the reaction SiH2N(CH3)2* → N(CH3)2* + SiH2* on Mo(111)
functional: harmonic transition-state theory on rev-vdW-DF2
remark: this method missed its lab check on barriers
log10(k1/s⁻¹), forward step, T = 200 °C: 7.6
log10(k1/s⁻¹), forward step, T = 300 °C: 8.7
log10(k1/s⁻¹), forward step, T = 400 °C: 9.5
lg(k_rev/s⁻¹) at 300 °C, site-normalised, unit coverages: 6.8